a rearranged form of amorphous Si3N4 with F and NH, after replacing 1.7 N per nm² by 3 F each, 1.16 nm² cell by r²SCAN+rVV10 (remark: a rebuilt layer, which a real surface needn't reach; one patch of a glass that a learned potential made) → mean Bader charge before the modification (lifted surface Si bonded to 2 F of the added atoms) 3.19 e, mean Bader charge after the modification (lifted surface Si bonded to 2 F of the added atoms) 3.30 e, mean length of the intact back bonds to N before the modification (lifted surface Si bonded to 2 F of the added atoms) 1.702 Å, mean length of the intact back bonds to N after the modification (lifted surface Si bonded to 2 F of the added atoms) 1.753 Å